First-principles data

Within vdW-DF-C09, Na2H2OSe [Pm, monoclinic] is found to have a formation energy of -1.0 eV/atom.